{"formula": "impurity atom of mercury in the GaN lattice", "xc": "VASP (PBE+U)", "hole capture barrier ΔEb [eV]": 0.427, "radiative capture coefficient for electrons [10⁻¹³ cm³/s]": 0.365}